Cu$_{3}$NiO$_{5}$ (space group P1, triclinic) by r2SCAN+U → maximum local moment m$_{max}$ 1.66 Bohr magnetons, magnetisation μ$_{0M}$ 0.09 T, unsigned degree of spin polarisation at E$_{F}$ 70 %, FM stabilisation energy against the most favourable competing order -78 meV per magnetic atom
LaScC$_{2}$ (space group Pbam, orthorhombic) by r2SCAN+rVV10 → cell volume per atom 17 Å3/atom
Li$_{23}$PdTe$_{12}$ (space group Pmm2, orthorhombic) by DFT (r2SCAN) → cell volume per atom 23 Å3/atom
Li3WO4(OH) (space group P-1), (2-10) surface by DFT (r2SCAN) → surface energy σ 0.6 J m-2
BaAl$_{2}$Ge (space group Cmcm, orthorhombic) by DFT (r2SCAN) → formation enthalpy -0.4 eV/atom
Ni$_{2}$Ge$_{3}$O$_{8}$ (space group R-3m, rhombohedral) by r2SCAN+U → magnetic moment 0.0 μB/atom
AuMoN (space group P-31m, trigonal) by DFT (r2SCAN) → maximum local moment m$_{max}$ 1.13 Bohr magnetons, magnetisation μ$_{0M}$ 0.00 T, unsigned degree of spin polarisation at E$_{F}$ 0.00 %, FM stabilisation energy against the most favourable competing order -122 meV per magnetic atom
Rb$_{3}$S$_{2}$F (space group R-3c, rhombohedral) by r2SCAN+rVV10 → formation enthalpy -1.7 eV/atom
Li7O3 (space group P-3m1) by DFT (r2SCAN) → formation enthalpy -1.8 eV/atom
Ni$_{3}$Fe$_{3}$O$_{8}$ (space group Imma, orthorhombic) by r2SCAN+U → theoretical density 5.44 g/cm³, energy above the convex hull of competing phases 29 meV per atom, total density of states (TDOS) at E$_{F}$ 0.31 per eV per atom
Cu$_{2}$Fe$_{2}$WS$_{5}$ (space group P-1, triclinic) by r2SCAN+rVV10 → formation enthalpy -0.5 eV/atom
Y$_{3}$Co$_{13}$B$_{2}$ (space group P6/mmm, hexagonal) by DFT (r2SCAN) → lowest zone-center optical phonon frequency 92 cm-1, maximum phonon frequency ω$_{max}$ at the Gamma point (no NAC) 613 cm-1
BaLu2S4 (space group Pnma) by an optimally tuned hybrid (PBE-based) → tuned short-range Fock exchange fraction α 34.3 %, mean-square spread of the Wannier orbital chosen for optimal tuning 2.52 Å²
Ca$_{2}$Ge$_{2}$O$_{6}$(O$_{2}$) (space group P-1, triclinic) by DFT (r2SCAN) → calculated band gap 1.4 eV
DyMo$_{2}$Fe$_{10}$ (space group Immm, orthorhombic) by DFT (r2SCAN) → bulk modulus B$_{0}$ 159 GPa
Ba$_{2}$Fe$_{6}$O$_{11}$ (space group P-6, hexagonal) by r2SCAN+U → theoretical density 4.44 g/cm³, energy above the convex hull of competing phases 86 meV per atom
Ni3InP5 (space group P2/m), no spin by r2SCAN+rVV10 → formation enthalpy -0.3 eV/atom
ScVCoB6 (space group Pbam) by DFT (r2SCAN) → bulk modulus B$_{0}$ 256 GPa
Mn2Ga6P (space group Pmm2) by DFT (r2SCAN) → theoretical density 6.11 g/cm³, energy above the convex hull of competing phases 100 meV per atom, E$_{coh}$ 3.13 eV/atom, total density of states (TDOS) at E$_{F}$ 0.29 per eV per atom
ZnCO$_{3}$·5H$_{2}$O (space group P1, triclinic) by hybrid DFT (HSE06) → calculated minimum vertical gap between the valence and conduction bands 6.22 eV
TaC$_{2}$O$_{6}$ (space group P-3, trigonal) by r2SCAN+rVV10 → theoretical density 3.15 g/cm³, energy above the convex hull of competing phases 81 meV per atom, E$_{coh}$ 6.48 eV/atom
Cu2Ge2MoTe5 (space group P-1) by r2SCAN+rVV10 → cell volume per atom 26 Å3/atom
Y$_{2}$GeAs$_{3}$ (space group P-3m1, trigonal) by DFT (r2SCAN) → rigidity modulus 38 GPa, tensile modulus 97 GPa
V3Mn2Si3 (space group P63/mcm) by DFT (r2SCAN) → formation enthalpy -0.5 eV/atom